DFT results

Within RPBE//rev-vdW-DF2, H loss from SiH$_2$Cl$_2$* to give SiHCl$_2$* and H* on the Si-terminated (110) facet of Mo$_3$Si already carrying 8.9 Cl adatoms per nm² (surface cell area 1.35 nm²) (remark: the layer rearranges into a higher form than its reference, and a lower one may exist; the barrier may be too low, as DFT didn't follow the whole path) is found to have a reverse barrier referenced to the products adsorbed separately of 0.85 eV.
Within rev-vdW-DF2, CH$_3$CH$_2$I* → CH$_2$CH$_2$I* + H* on Rh(111) already carrying 5.0 × 10¹⁴ I adatoms/cm² (surface cell area 1.01 nm²) (remark: this method missed its lab check on clean surfaces' barriers; an adsorbed state may be short-lived) is found to have a reverse barrier referenced to the products adsorbed separately of 0.49 eV.
the reaction SiH3Cl* → SiH2Cl* + H* on Ni-terminated δ-Ni2Si(100) (axes b < a < c) precovered with 2.9 PF3 per nm² (1.05 nm² cell) was studied in r²SCAN+rVV10//rev-vdW-DF2 (remark: the same calculation in rev-vdW-DF2 missed its lab check on clean surfaces' barriers; the layer rearranges into a higher form than its reference, and a lower one may exist), where its reverse barrier referenced to the products adsorbed separately equals 0.49 eV.
the elementary step SiH$_4$(ad) → SiH$_3$(ad) + H(ad) on acac-modified Ir(111) (ligand density 1.9 nm⁻²) (1.61 nm² cell, acac: acetylacetonate) was studied in r²SCAN+rVV10//rev-vdW-DF2 (remark: the same calculation in rev-vdW-DF2 missed its lab check on clean surfaces' barriers; a bond is so stretched that an adsorbate may be little more than its pieces; the path may rise further; only an estimate, as no saddle converged), where its reverse barrier referenced to the products adsorbed separately equals 2.89 eV.
Within optB88-vdW//rev-vdW-DF2, Si$_3$H$_8$* dissociation to SiH$_3$SiH$_2$SiH$_2$* + H* over Si-precovered, Si-terminated tetragonal WSi$_2$(112) (9.6 adatoms/nm²) (surface cell area 1.24 nm²) (remark: the same calculation in rev-vdW-DF2 missed its lab check on clean surfaces' barriers; the surface itself rearranges) is found to have a reverse barrier referenced to the products adsorbed separately of 1.20 eV.
HCOOH* → CHOH* + O* on Ru(0001) precovered with 2.0 CH$_2$CHCHCH$_2$/nm² (surface cell area 1.02 nm²) was studied in r²SCAN+rVV10//rev-vdW-DF2 (remark: the same calculation in rev-vdW-DF2 missed its lab check on clean surfaces' barriers; an adsorbed state may be short-lived), where its reverse barrier referenced to the products adsorbed separately equals 1.28 eV.
the reaction Si2H6* → 2 SiH3* on Si-terminated tetragonal MoSi2(112) precovered with 4.0 N(CH3)2 per nm² (surface cell area 1.24 nm²) was studied in optB88-vdW//rev-vdW-DF2 (remark: the same calculation in rev-vdW-DF2 missed its lab check on clean surfaces' barriers; an adsorbed state may be short-lived; the barrier may be too high, as the path starts above the reactants' lowest state), where its reverse barrier referenced to the products adsorbed separately equals 1.89 eV.
the reaction SiH2I2* → SiH2I* + I* on Si-terminated PtSi(011) (axes b < a < c) precovered with 4.4 PF3 per nm² (surface cell area 1.58 nm²) was studied in r²SCAN+rVV10//rev-vdW-DF2 (remark: the same calculation in rev-vdW-DF2 missed its lab check on clean surfaces' barriers; the layer rearranges into a lower form than its reference; an adsorbed state may be short-lived; the surface itself rearranges; the layer rearranges into a higher form than its reference, and a lower one may exist; the layer has a lower arrangement that the search missed; the search may have missed a lower arrangement of the layer), where its reverse barrier referenced to the products adsorbed separately equals 1.36 eV.
the surface step NH$_3$* + Br* → NH$_2$* + HBr* on an Mo(321) slab carrying 6.3 preadsorbed Br atoms per nm² (surface cell area 1.11 nm²) was studied in RPBE//rev-vdW-DF2, where its reverse barrier referenced to the products adsorbed separately equals 0.79 eV.
Si$_3$H$_8$* ⟶ SiH$_3$SiH$_2$* + SiH$_3$* on Co/Si-terminated CoSi(100) with an iPr-amd areal density of 1.3 per nm² (1.56 nm² cell, iPr-amd: N,N'-diisopropylacetamidinate) was studied in optB88-vdW//rev-vdW-DF2 (remark: the same calculation in rev-vdW-DF2 missed its lab check on clean surfaces' barriers), where its reverse barrier referenced to the products adsorbed separately equals 1.10 eV and its E$_a$,app (from the gas-phase reactant) equals -2.57 eV.
the reaction SiH4* → SiH3* + H* on Ru/Si-terminated CsCl-type RuSi(110) precovered with 2.1 tmm per nm² (0.97 nm² cell, tmm: trimethylenemethane) was studied in rev-vdW-DF2 (remark: this method missed its lab check on clean surfaces' barriers), where its reverse barrier referenced to the products adsorbed separately equals 0.47 eV and its E$_a$,app (from the gas-phase reactant) equals -1.30 eV.
Within RPBE//rev-vdW-DF2, the reaction Si2H6* → 2 SiH3* on Ni/Si-terminated NiSi(111) precovered with 1.3 iPr-amd per nm² (1.54 nm² cell, iPr-amd: N,N'-diisopropylacetamidinate) is found to have a reverse barrier referenced to the products adsorbed separately of 1.97 eV.